DFT results

clean tungsten (110) surface, reaction Hf(NMe2)4 → C8H23HfN4* + H* (by C-H scission; Hf(NMe2)4 = tetrakis(dimethylamido)hafnium) at a full inhibitor layer of 1,3-diisopropylimidazol-2-ylidene (bound by IiPr → C9H15N2* + ½ H2; 1.3 per nm²), less one molecule per cell,, 1.48 nm² cell / r2SCAN+rVV10 (remark: an unconfirmed saddle) / Bader charge of the reacting W atom at the transition state: 0.19 e / Bader charge of the reacting C atom at the transition state: 0.16 e / Bader charge of the reacting H atom at the transition state: -0.14 e